First-principles data

According to r2SCAN+rVV10, free-standing SnO₂(110) (α-PbO₂-type parent phase, Pbcn, No. 60, thickness of 3 cation layers) (indices defined for lattice constants 4.7, 5.7, 5.2 Å, nothing adsorbed) (remark: the same calculation in HSE06 missed its lab check; the k-mesh can miss a band edge) has an IE from the bulk valence band edge (two-face mean) of 7.91 eV. According to ωB97M-V/SMD//B3LYP-D4 with no outer waters, the C₅H₁₀NO₂S⁻ anion in water (singlet; ligand, in any protonation state: L-methioninate) has an E(HOMO) of -8.409 eV, a lowest virtual orbital energy εL (possibly a diffuse state) of 1.007 eV, a Gibbs energy of solvation in a continuum solvent of -296.2 kJ mol⁻¹ and an electric dipole moment with respect to the center of mass of 12.91 D. At the HSE06 level, substitutional Ge neighboring substitutional O in diamond (C) (most favourable atomic arrangement for each defect charge) shows a formation energy change ΔE_form at the VBM for defect charge -1 and a -1.5% hydrostatic change in cell volume of 618 meV, a formation energy change ΔE_form at the VBM for defect charge -1 and a +1.5% hydrostatic change in cell volume of -607 meV, an E_f(ε) − E_f(0) for charge state q = -1 with EF at the VBM, biaxial strain ε = -2% in the (001) plane, most favorable orientation of 1007 meV, an E_f(ε) − E_f(0) for charge state q = -1 with EF at the VBM, biaxial strain ε = +2% in the (001) plane, most favorable orientation of -1837 meV, a formation energy at -1% strain under [110] uniaxial stress relative to the unstrained crystal, charge state -1, energetically most favourable orientation, Fermi level at the valence band maximum of 3 meV and a formation energy at +1% strain under [110] uniaxial stress relative to the unstrained crystal, charge state -1, energetically most favourable orientation, Fermi level at the valence band maximum of -647 meV. According to r2SCAN-D4//ωB97X-D3(BJ), the gas-phase electron-impact ion-pair formation Si₂Cl₆ + e⁻ → SiCl₃⁺ + SiCl₃⁻ + e⁻ (remark: not checked against measurements) has a thermodynamic threshold energy at 0 K of 8.29 eV. At the scalar-relativistic MP2 level, an isolated pair of neutral La and W atoms (lowest electronic state found, relative to the separate atoms) (remark: not checked against measurements) shows a two-body interaction energy at 0.4 Å separation of 8758.2 eV, a two-body interaction energy at 0.7 Å separation of 1364.2 eV and a two-body interaction energy at 0.8 Å separation of 805.0 eV. According to HSE06 (relaxed in HSE06), interstitial H in non-crystalline Ga-Zn oxide of metal ratio Ga:Zn = 1:5 (number of atoms: 150, sample index: 7, Fermi level: CBM, reference: ½H₂) (remark: a learned potential made the glass; not checked against measurements) has an E_f at the most stable site (q = +1) of -0.95 eV and a lowest formation energy over sites at charge -1, considering only hydride configurations at -1 of 0.33 eV. At the PBE0-D3(BJ)//ωB97X-D3(BJ) level, gaseous Ru(MeCp) (name: (methylcyclopentadienyl)ruthenium) shows an electronic energy of the S = 3/2 state relative to the S = 1/2 state of 0.32 eV. At the PBE0-D3(BJ) level, the gas-phase reaction SiCl3(StBu) → SiCl3(SH) + Me2C=CH2 shows a magnitude of the imaginary vibrational frequency at the first-order saddle point of 631 cm-1, an interatomic distance between carbon and hydrogen in the transition state, for the bond that breaks of 1.172 Å, an interatomic distance between sulfur and carbon in the transition state, for the bond that breaks of 3.046 Å and a TS S-H bond distance (bond being made) of 2.103 Å. According to HSE06 ΔSCF on r2SCAN+rVV10 geometries, a C atom (bonded to H and 2 N) of intact adsorbed imidazole on dried a-SiO₂ with strained, exposed Si atoms and 1.4 free OH groups per nm² (areal coverage of 0.69 per square nanometer) (remark: not checked against measurements; one small patch, and a learned potential made the glass; the surface is metastable, as it has a lower form) has a core-level C 1s binding-energy shift (relative to C bonded to H and 2 N in gaseous imidazole) of 1.91 eV. At the PBEsol level, the band of the Ge-H stretch of GeH bonded to Ge and two Si (one mode per cell) at the reacting site after the step SnH4(g) → SnH3* + H* (at the two atoms of one dimer (bare Ge and bare Ge)) on otherwise hydrogen-saturated 2×1 silicon (001) surface (cell covering 2.4 square nanometres) (remark: the product may have lower forms) shows a mean length of the bonds involved in the stretch of 1.547 Å. At the detailed balance with unit sticking on rev-vdW-DF2 level, CHCCHCCHCHO adsorbed on the Ru(0001) surface (remark: this method missed its lab check on binding energies) shows a log10 k_des (s⁻¹) at 200 °C of -47.2, a log10 k_des (s⁻¹) at 300 °C of -35.2 and a log10 k_des (s⁻¹) at 400 °C of -26.8. According to HSE06-D3//r2SCAN+rVV10, SiH4 adsorbed on Si0.5Ge0.5(100)-(2×1), with one H on each dimer atom (coverage 0.82 per nm², intact) (remark: not checked against measurements; one random arrangement of the alloy) has a ΔE_ads (negative means binding) of -0.31 eV. At the ωB97M-V/SMD//B3LYP-D4 level, the Si–N bond-breaking reaction between H₃PO₄ and Si(NH₂)₂F-N(SiH₃)₂ (silicon nitride in the cluster approximation) under aqueous conditions (explicit solvation by 3 further H2O, 1 mol dm⁻³ etchant, by an associative mechanism) (remark: this method missed its lab check) shows a Gibbs free energy of association of the separated reactants into the reactant complex at 25 °C of 11.7 kJ mol⁻¹, an activation free energy from the separated reactants to the first transition state (Si–O bond formation) at 25 °C of 22.8 kJ mol⁻¹, a ΔG of the first intermediate (adduct) vs. separated reactants at 25 °C of -12.9 kJ mol⁻¹, a Gibbs energy ΔG at 25 °C of transition state 2 (2 hydrogen transfers) referenced to infinitely separated reactants of 2.5 kJ mol⁻¹, a Gibbs free energy of the second intermediate (adduct) relative to the separated reactants at 25 °C of -39.3 kJ mol⁻¹ and a G_rel of the 3rd TS (Si-O bond-forming step, T = 25 °C, zero at separated reactants) of -34.7 kJ mol⁻¹. According to ωB97X-D3(BJ), the addition reaction MoO₂Br₂ + BH₃ → MoH(O)(BH₂O)Br₂ in the gas phase has a reaction entropy ΔSr (298 K, 1 bar) of -129.7 J/(mol K) and a ΔZPVE from reactants to products of 10.6 kJ mol⁻¹. At the HSE06 (partly with r2SCAN force constants) + T-matrix and Boltzmann transport level, Mg-site C in cubic magnesium oxide (MgO) (space group Fm-3m, No. 225) (+2 charge state, C displaced from the lattice site on relaxation, without phonon–carrier scattering) (remark: the same calculation in r2SCAN missed its lab check on dopants that give free carriers; the defect's scattering is probably a little low) shows a defect concentration nd that lowers κL by 10% at room temperature of 1.8e+19 cm^-3 and a defect concentration nd that lowers κL by 50% at room temperature of 2.5e+20 cm^-3. According to r2SCAN-D4//ωB97X-D3(BJ), gaseous TiCl4(OMe2) (name: tetrachloro(dimethyl ether)titanium) (remark: not checked against measurements) has an ionisation energy (vertical) of 10.04 eV, an adiabatic ionisation energy of 9.48 eV, a vertical electron affinity of 1.76 eV, an adiabatic electron affinity EA_ad of 2.29 eV and an anion VDE of 2.59 eV. According to harmonic transition-state theory on RPBE//rev-vdW-DF2, the dissociation of adsorbed hfac into CF₂C(O)CHC(CF₃)O* and F* on Cu(111) (hfac: hexafluoroacetylacetonate) has a log10(k1/s⁻¹), forward step, T = 200 °C of -1.2, a log10(k1/s⁻¹), forward step, T = 300 °C of 1.2, a log10(k1/s⁻¹), forward step, T = 400 °C of 2.9 and a log10 of the reverse rate constant in s⁻¹ at 300 °C, per site at unit coverages of 7.2. According to transition-state theory on rev-vdW-DF2//r2SCAN+rVV10, MoO2Cl2 adsorbed on a full inhibitor layer of acetylacetone (enol) (bound by Hacac + OH* → C5H7O2* + H2O; 3.6 per nm²) on a-Al₂O₃ (7.2 OH/nm²) (A = 1.11 nm², P = 10 Pa) (remark: not checked against measurements; one patch of a glass that a learned potential made; the slab has a lower form; with estimated vibrations) has a log₁₀ of the equilibrium fractional surface coverage of the undissociated molecule at 400 °C, reactions excluded of -10.8. At the CCSD(T)//ωB97X-D3(BJ) level, the gas-phase ligand-exchange reaction SiH(CH₃)₃ + AlCl₃ → SiHCl(CH₃)₂ + Al(CH₃)Cl₂ (remark: not checked against measurements) shows a ΔH‡ (298 K, singlet path, vs. separated reactants) of 118.7 kJ mol⁻¹. According to r2SCAN+rVV10//rev-vdW-DF2, the reaction SiCl2I2* → SiClI2* + Cl* on Si-terminated CoSi2(111) (remark: the same calculation in rev-vdW-DF2 missed its lab check) has a barrier height from the adsorbed reactant to the transition state of 1.17 eV and a transition-state level on the energy profile, with the gas-phase reactant as zero of 0.59 eV. According to r2SCAN, a Zn atom (neighbours O at 1.95, 2.00, 2.04 and 2.10 Å; nearest metal Zn at 2.79 Å; 2.59 Å from the defect) at interstitial H (charge +1; as a hydroxyl; nearest metals Zn at 2.4 Å, Zn at 2.6 Å, Zn at 2.6 Å, Zn at 2.6 Å and Zn at 2.7 Å) in amorphous In-Zn-O with In:Zn = 1:2 (remark: not checked against measurements; a learned potential made the glass; the structure isn't a minimum in HSE06; without the cell's charged background, about 0.2 eV higher per unit of positive charge; with the core hole its sign may differ) has an initial-state chemical shift of the Zn 1s binding energy from its mean in the defect-free film of 0.49 eV and an initial-state Zn 1s core-level shift (CLS) from the same atom's binding energy in the pristine structure of 0.22 eV. At the PBEsol level, the Σ3 (22-1)/(001)[1-10] asymmetric tilt grain boundary in rock-salt TaC (remark: not checked against measurements) shows a grain-boundary energy, γGB of 1.989 J m-2. At the HSE06 ΔSCF on r2SCAN+rVV10 geometries level, a C atom (bonded to 3 H and N; one of 2 alike) of intact adsorbed 1,3-dimethylimidazol-2-ylidene on hydroxylated m-HfO₂(-111) with terminal and bridging OH coverages of 2.3 and 2.3 nm⁻² (areal coverage of 0.76 per square nanometer) (remark: not checked against measurements) shows a core-level C 1s binding-energy shift (relative to C bonded to 3 H and N in gaseous IMe) of -0.26 eV. At the a collision-limit estimate on r2SCAN-D4//PBE0-D3(BJ) level, the gas-phase reaction TaCl4(OCH2CF3) → TaCl4 + OCH2CF3 (remark: not checked against measurements) shows a log₁₀ of the upper-bound high-pressure-limit rate coefficient in s⁻¹ at 200 °C of -21.7, a log₁₀ of the upper-bound high-pressure-limit rate coefficient in s⁻¹ at 300 °C of -14.4 and a log₁₀ of the upper-bound high-pressure-limit rate coefficient in s⁻¹ at 400 °C of -9.3.